gaseous S(OtBu)2, name: bis(tert-butoxo)sulfur / ωB97X-D3(BJ) / central atom–ligand distance d(S–O) 1.626 Å / oxygen–sulfur–oxygen angle 104 °